DFT results

Calculations on loss of Cl⁻ from gaseous CuCl(NH3)⁻ to give Cu(NH3) with ωB97M-V//ωB97X-D3(BJ) (remark: not checked against measurements) yield a dissociation energy at 0 K of 1.63 eV. Calculations on gaseous ScF3 (name: scandium trifluoride) with PBE0-D3(BJ)//ωB97X-D3(BJ) yield an adiabatic ionization energy of 12.82 eV. Calculations on the gas-phase dissociative ionization e⁻ + RuO2H → RuO2 + H⁺ + 2 e⁻ with ωB97M-V//ωB97X-D3(BJ) (remark: not checked against measurements; unsure, as CCSD(T) disagrees) yield a 0 K thermochemical limit for the reaction of 15.89 eV. With ωB97X-D3(BJ), we obtain for the gas-phase oxidative addition Mo(CH2CHCH2)Cp(CO) + HCl → MoH(CH2CHCH2)CpCl(CO) (remark: a species has a lower, rearranged form) a ΔSr(T = 298 K, P = 1 bar) of -154.4 J/(mol K) and a zero-point energy difference (products minus reactants) of 13.3 kJ mol⁻¹. Calculations on V_O with added N near the a-HfO2/a-InGa3Zn2O8 interface (a-InGa3Zn2O8 side of interface 1, d = 2.5 Å) with HSE06 (remark: one site in one model) yield a total spin magnetic moment (q = -1) of 0.00 μ_B, a shortest bond length of the N atom, to Ga, charge state -1 of 1.844 Å and an atomic charge of N in the intrinsic atomic orbital basis, charge state -1 of -1.08 e. Calculations on near-interfacial V_O in an amorphous Al2O3/InGaZnO4 bilayer, both layers amorphous (a-Al2O3 side of interface 1, d = 5.1 Å) with HSE06 (remark: one site in one model; one charge is only metastable; this method missed its lab check) yield a (+1/0) charge transition level above the VBM of amorphous InGaZnO4 of 3.32 eV. Calculations on the reaction Ga* + 3 HCl(g) + NH3(g) → Ga vacancy holding 3 H + GaCl3(NH3)(g) at a top Ga atom (originally bonded to 3 O) on bare β-Ga2O3(010) (1.37 nm² cell) with r2SCAN+rVV10 (remark: not checked against measurements; the surface is metastable, as it has a lower form) yield an overall reaction energy per removed atom of -5.38 eV. Calculations on reacted AsH3 (split into As (on W) and 3 × H (on W)) on clean W(110) surface (coverage 0.88 × 10¹⁴ cm⁻²) with r2SCAN on r2SCAN+rVV10 geometries (remark: other products may be lower) yield a work function (WF) of the surface with the adsorbed species of 4.90 eV. With HSE06 on r2SCAN+rVV10 geometries, we obtain for polar o-Hf0.5Zr0.5O2 with 6.25% of the cations replaced by Sc and 1.56% of the O sites left vacant as compensation ((001) film with εxx = εyy = +1% in the film plane, one Hf15Zr15Sc2O63 SQS supercell, homogeneous reversal, former spacer layers carrying the polarization afterwards and former polar layers acting as spacers) a calculated band gap (at the transition state) of 5.1 eV. Calculations on In at the Σ9 (114)[1-10] symmetric tilt grain boundary in bcc Mo (one solute atom per 0.84 nm²) with r2SCAN (remark: only its sign was checked against measurements) yield a solute-induced change in the work of separation per solute atom in the Rice-Wang model, lowest-energy site on either fracture surface (negative = embrittling) of -1.36 eV and a change in work of separation per unit area (solute at its most stable site on either fracture surface) of -0.26 J/m². With PBE0-D3(BJ)/SMD//B3LYP-D4 with no outer waters, we obtain for the conversion of [Cu(H2O)6]²⁺ to dissolved [Cu(C5H7NO4)(H2O)3] in water with uptake of one C5H7NO4²⁻ and loss of 3 H2O (ligand, in any protonation state: L-glutamate) (remark: the same calculation in ωB97M-V/SMD missed its lab check; the method's mean absolute error on like measurements is 8.8 log units) a log10 of the complex formation constant at 25 °C of 25.1. Calculations on an isolated pair of neutral C and P atoms (lowest electronic state found, head-on collision, by centre-of-mass energy) with scalar-relativistic PBE0 (remark: not checked against measurements) yield a minimum interatomic separation R_min in a collision at 1000 eV of 0.296 Å and a minimum interatomic separation R_min in a collision at 3000 eV of 0.1667 Å.